Calculated properties

Compound; Symmetry; Theory; Remark; Enthalpy of formation [eV/atom]
RbAuTe2; P63/mmc; DFT-PBE; doubtful: it includes the strain energy of another functional's geometry; -0.25
La2HfN2S2; P-6m2; DFT-PBE; -; -1.40